Calculated properties

- MgCoSi [P4/nmm], elements: metals: r2SCAN energy of the cheapest swap of two unlike atoms 2.40 eV